Crystal	Symmetry	Functional	Re(ε) at 633 nm	Imaginary dielectric function ε_2(633 nm)
ordered AgIn0.5Ga0.5	#160	DFT (r2SCAN)	-23	16
Mg4La3	#139	DFT (r2SCAN)	-14	21
In2PdMg8	#71	DFT (r2SCAN)	-22	33
Ca2HgSb	Amm2	r2SCAN+rVV10	15	14
GaCuPdSr	#160	DFT (r2SCAN)	-7.1	4.4
TaHS	#164	r2SCAN+rVV10	13	8.1
WTiB4	#71	DFT (r2SCAN)	-15	21
RuNiSrP2	#119	DFT (r2SCAN)	0.11	12
PtCa4	#141	DFT (r2SCAN)	-9.0	5.5
FeNiRhGa	F-43m	DFT (r2SCAN)	9.1	21
Sn2Zn2CaSr	#164	DFT (r2SCAN)	8.9	33
InAuCuLa	#216	DFT (r2SCAN)	-11	12
Cu5Pd4	#71	DFT (r2SCAN)	-9.8	16
ordered Sr0.25Ca0.75Ag	#25	DFT (r2SCAN)	-10	9.5
La2RuAu	Amm2	DFT (r2SCAN)	0.32	18
AlV4C2As	#187	DFT (r2SCAN)	3.7	20